Simulation summary

## Si(100)-(2×1), with one OH and one H on each dimer, and every OH on the same side of the row, reaction O-H* + BCl3 → O-BCl2* + HCl (first ligand exchange), 1.18 nm² cell
rev-vdW-DF2//r2SCAN+rVV10 results
remark: r2SCAN+rVV10 missed its lab check on barriers
activation barrier (from the adsorbed state): 0.96 eV
transition-state energy (relative to the separated reactants): -0.09 eV
reverse barrier (from the adsorbed products): 0.79 eV
overall barrier (largest rise from any state to a later one, desorption included): 0.96 eV

## α-quartz SiO2(0001) with 9.7 F per nm², etch step (*O)2SiF2 + HF(g) + HF(g) → (*O)SiF3 + *OH + HF(g) (HF breaking the Si-O back bond, with a second HF as the proton's relay), 1.44 nm² cell
r2SCAN+rVV10 results
remark: this method missed its lab check on barriers
activation barrier (from the adsorbed state): 0.87 eV
transition-state energy (relative to the separated reactants): 0.24 eV
reverse barrier (from the adsorbed products): 0.71 eV

## Si(110) surface with its remaining dangling bonds terminated by H, reaction Si2H6(g) → Si2H5* + H* (dissociative adsorption; Si2H5 goes to the Ge atom and H to the Si atom) at two bonded surface atoms (bare Si and bare Ge), lateral cell area of 1.25 nm²
RPBE//r2SCAN+rVV10 results
remark: r2SCAN+rVV10 missed its lab check on barriers
activation barrier (from the adsorbed state): 0.39 eV
transition-state energy (relative to the separated reactants): 0.62 eV
reverse barrier: 1.81 eV
overall barrier (largest rise from any state to a later one): 0.62 eV

## amorphous Si3N4 film surface with NH2 and NH site densities of 4.3 and 4.3 nm⁻², respectively, reaction NH2* + CF3COOH → O2CCF3* + NH3, slab cell with a surface area of 1.16 nm²
optB88-vdW//r2SCAN+rVV10 results
remark: r2SCAN+rVV10 missed its lab check on barriers; its edge-sharing tetrahedra may be unusually reactive; one patch of a glass that a learned potential made; the slab has a lower form
activation barrier (from the adsorbed state): 0.54 eV
transition-state energy (relative to the separated reactants): -0.45 eV
largest barrier from a minimum on the path itself: 0.81 eV

## amorphous Al2O3 with 7.2 OH per nm², reaction O-H* + Mo(NtBu)2(NMe2)2 → O-Mo(NtBu)2(NMe2)* + HNMe2 (Mo(NtBu)2(NMe2)2 = bis(tert-butylimido)bis(dimethylamido)molybdenum) at a full inhibitor layer of acetylacetone (enol) (bound by Hacac + OH* → C5H7O2* + H2O; 3.6 per nm²), 1.11 nm² cell
ωB97M-V//r2SCAN+rVV10 results
remark: not checked against measurements; a surface atom is drawn up, over an unknown barrier; an unconfirmed saddle; crowded by its periodic images; one patch of a glass that a learned potential made; the slab has a lower form
activation barrier (from the adsorbed state): 1.57 eV

## bare m-HfO2(-111), reaction SiMe3Cl → SiMe3* + Cl* (dissociative adsorption), lateral cell area of 1.31 nm²
ωB97M-V//r2SCAN+rVV10 results
remark: r2SCAN+rVV10 missed its lab check on barriers; a lower path may exist
activation barrier (from the adsorbed state): 0.40 eV
transition-state energy (relative to the separated reactants): -0.51 eV
reverse barrier: 1.86 eV
overall barrier (largest rise from any state to a later one): 0.40 eV